First-principles data

According to DFT (r2SCAN), YWMnSi2 in I-4m2 has an interband ε2 (0.5 eV) of 27, an interband ε2 (0.75 eV) of 33, an interband ε2 (1 eV) of 27, an interband ε2 (1.25 eV) of 25, an interband ε2 (1.5 eV) of 22 and an interband ε2 (2 eV) of 20.
According to DFT (r2SCAN), intermetallic Sc$_{5}$Ir$_{4}$Al in P4/mmm has an interband ε2 (0.5 eV) of 55, an interband ε2 (0.75 eV) of 49, an interband ε2 (1 eV) of 49, an interband ε2 (1.25 eV) of 35, an interband ε2 (1.5 eV) of 31 and an interband ε2 (2 eV) of 16.
According to DFT (r2SCAN), Ni$_{8}$Ga$_{2}$Si (nickel gallium silicide) in C2/m has an interband ε2 (0.5 eV) of 73, an interband ε2 (0.75 eV) of 49, an interband ε2 (1 eV) of 39, an interband ε2 (1.25 eV) of 33, an interband ε2 (1.5 eV) of 25 and an interband ε2 (2 eV) of 16.
According to DFT (r2SCAN), Y3RuPt2InSn2 in Amm2 has an interband ε2 (0.5 eV) of 45, an interband ε2 (0.75 eV) of 26, an interband ε2 (1 eV) of 15, an interband ε2 (1.25 eV) of 12, an interband ε2 (1.5 eV) of 10 and an interband ε2 (2 eV) of 17.
According to r2SCAN+rVV10, La$_{2}$SeS in Pmmn has an interband ε2 (0.5 eV) of 24, an interband ε2 (0.75 eV) of 8.7, an interband ε2 (1 eV) of 4.3, an interband ε2 (1.25 eV) of 2.7, an interband ε2 (1.5 eV) of 2.4 and an interband ε2 (2 eV) of 1.8.
At the DFT (r2SCAN) level, intermetallic Mg$_{4}$NiIr in P4/mmm shows an interband ε2 (3 eV) of 15 and an interband ε2 (5 eV) of 4.7.
At the DFT (r2SCAN) level, LaNi$_{2}$PtB (lanthanum nickel platinum boride) in Imma shows an interband ε2 (3 eV) of 12 and an interband ε2 (5 eV) of 7.7.
According to DFT (r2SCAN), Y2Pd5Zn2In in P4/mbm has an interband ε2 (3 eV) of 9.7 and an interband ε2 (5 eV) of 7.7.
At the DFT (r2SCAN) level, intermetallic Ti$_{5}$Re$_{4}$Ga in P4/mmm shows an interband ε2 (0.5 eV) of 59, an interband ε2 (0.75 eV) of 44, an interband ε2 (1 eV) of 35, an interband ε2 (1.25 eV) of 18, an interband ε2 (1.5 eV) of 17 and an interband ε2 (2 eV) of 23.
According to DFT (r2SCAN), La3Pd4Ag2 in C2/m has an interband ε2 (0.5 eV) of 58, an interband ε2 (0.75 eV) of 36, an interband ε2 (1 eV) of 29, an interband ε2 (1.25 eV) of 23, an interband ε2 (1.5 eV) of 19 and an interband ε2 (2 eV) of 14.
At the DFT (r2SCAN) level, HfNb5C4 in C2/m shows an interband ε2 (3 eV) of 15 and an interband ε2 (5 eV) of 11.
According to DFT (r2SCAN), Mg3HfPd12 in P4/mmm has an interband ε2 (3 eV) of 12 and an interband ε2 (5 eV) of 5.6.